tetragonal SnCdPt₆ (space group P4/mmm, no. 123) by r²SCAN -> Pt 5d PDOS at EF (states/eV/Pt atom) 0.87, Cd 4d PDOS at EF (states/eV/Cd atom) 0.012, Sn 5s PDOS at EF (states/eV/Sn atom) 0.078, Sn 5p PDOS at EF (states/eV/Sn atom) 0.11
V6AlAs (space group Pm-3) by r²SCAN -> V 3d PDOS at EF (states/eV/V atom) 1.44, Al 3p PDOS at EF (states/eV/Al atom) 0.37, As 4s PDOS at EF (states/eV/As atom) 0.014, As 4p PDOS at EF (states/eV/As atom) 0.085
orthorhombic AlY₄Se₃ (space group Cmmm, no. 65) by r²SCAN+rVV10 -> Y 4d PDOS at EF (states/eV/Y atom) 0.56, Al 3p PDOS at EF (states/eV/Al atom) 0.34, Se 4p PDOS at EF (states/eV/Se atom) 0.068
hexagonal NiErP (space group P6₃/mmc, no. 194) by r²SCAN -> Er 5d PDOS at EF (states/eV/Er atom) 0.59, Ni 3d PDOS at EF (states/eV/Ni atom) 0.34, P 3p PDOS at EF (states/eV/P atom) 0.17
Ti8Se3 (space group C2/m) by r²SCAN -> Ti 3d PDOS at EF (states/eV/Ti atom) 0.82, Se 4p PDOS at EF (states/eV/Se atom) 0.041
AgMn4O8 (space group C2/m) by r²SCAN+U -> Ag 4d PDOS at EF (states/eV/Ag atom) 0.13, Mn 3d PDOS at EF (states/eV/Mn atom) 0.25, O 2p PDOS at EF (states/eV/O atom) 0.16
orthorhombic Ga₂Zn₂Ca₃ (space group Pbcm, no. 57) by r²SCAN -> Ca 3d PDOS at EF (states/eV/Ca atom) 0.33, Zn 3d PDOS at EF (states/eV/Zn atom) 0.007, Ga 4s PDOS at EF (states/eV/Ga atom) 0.018, Ga 4p PDOS at EF (states/eV/Ga atom) 0.42
tetragonal Hf₄CO (space group I4₁md, no. 109) by r²SCAN -> Hf 5d PDOS at EF (states/eV/Hf atom) 0.36, C 2p PDOS at EF (states/eV/C atom) 0.099, O 2p PDOS at EF (states/eV/O atom) 0.042